Calculations on a (100) slab of Cs₂AgCl₃ (cesium silver chloride) in Pnma, #62 (outermost layer Cs, subsurface Cl) with r2SCAN+rVV10 yield a surface energy of 0.30 J/m2. Calculations on oxygen on the fluorine site (O_F) in Ag₂TiF₆ (silver titanium fluoride) in P4₂/mnm, #136 (lattice site 8j, frac. coords. 0.32 0.32 0.37, grown under conditions where the defect forms most readily) with r2SCAN with HSE06 band edges (remark: further charges may be stable) yield a formation energy with Fermi level at valence band top (charge 0) of 0.97 eV and a formation energy with Fermi level at valence band top (charge -1) of 2.89 eV. With r2SCAN+U, we obtain for the double perovskite Ba₂MnWO₆(100) surface (outermost layer MnWO₄, subsurface O, from the bulk band edges) an electron affinity of 3.14 eV. With DFT-r2SCAN, we obtain for the Na₂TeO₃(011) surface in P2₁/c, #14 (outermost layer O, subsurface Te, from the bulk band edges) an ionization potential of 5.40 eV. Calculations on nitrogen on the oxygen site (N_O) in Mg₂CdO₃ (magnesium cadmium oxide) in P3̄m1, #164 (2d site at (1/3, 2/3, 0.81), at the chemical potential limit minimizing the defect formation energy) with r2SCAN with HSE06 band edges yield a formation energy with Fermi level in mid gap of 3.70 eV. With DFT-r2SCAN, we obtain for a (001) slab of Y₃Ir₂Ge₃ (yttrium iridium germanide) in Cmcm, #63 (outermost layer Y, subsurface Ir) a work function of 2.92 eV. With r2SCAN+rVV10, we obtain for the ordered Cd₀.₅Zn₀.₅Te₀.₅Se₀.₅(112̄0) surface in R3m, #160 (outermost layer CdZnTeSe, subsurface CdZnTeSe) a surface energy of 0.45 J/m2. Calculations on a dilute Zr solute in orthorhombic NiGe with DFT-r2SCAN (remark: it replaces Ge) yield a heat of solution at saturation of 2.00 eV and a change of volume of 6.4 Å³ per solute atom. With DFT-r2SCAN, we obtain for a (101) slab of GdFe₄Al₈ intermetallic in I4/mmm, #139 (outermost layer Al, subsurface Al and Fe₂Al₂) a work function of 4.23 eV. Calculations on the Sr₂YSbO₆(112̄0) surface in R3̄, #148 (outermost layer O, subsurface O and O) with DFT-r2SCAN yield a filled surface states above valence top of 0.54 eV, an empty surface states below conduction bottom of 1.22 eV and a tensile surface stress averaged over directions of 0.6 N/m. Calculations on migration of the boron vacancy in TiB (titanium boride) in Pnma, #62 (path: the easiest) with r2SCAN on a learned potential's paths yield a migration barrier of 1.79 eV. Calculations on a (001) slab of Ca₂V₂O₇ (calcium vanadium oxide) in P1̄, #2 (outermost layer O, subsurface O and O) with DFT-r2SCAN yield an outer atoms move out from slab middle (O) of 0.10 Å. With r2SCAN+rVV10, we obtain for the monoclinic TaS₃(101̄) surface (outermost layer S, subsurface 2 S) an outer atoms move out from slab middle (S) of 0.04 Å. With DFT-r2SCAN, we obtain for the (010) surface of Sr2CaReO6 in P21/c (ending in O over O and Sr) a tensile surface stress averaged over directions of -0.4 N/m. With DFT-HSE06, we obtain for the Cu₂HgGeTeS₃(110) surface in Cm, #8 (outermost layer half a plane of Hg, subsurface Te, from the bulk band edges) an electron affinity of 3.99 eV. Calculations on a (103) slab of litharge (PbO) (outermost layer Pb, subsurface O, from the bulk band edges) with r2SCAN+rVV10 yield an ionization potential of 4.72 eV.